Simulation summary

trigonal C5 Mo1 Si3 Ti1 (No. 156) / DFT-r2SCAN / lattice parameter along the a axis 3.134 angstrom / lattice parameter c 13.41 angstrom / crystal density 4.194 g/cm^3 / average nearest-neighbour interatomic distance 1.920 angstrom / d_min(C–first shell) 1.887 angstrom / distance from carbon to the furthest atom in its first coordination sphere 2.119 angstrom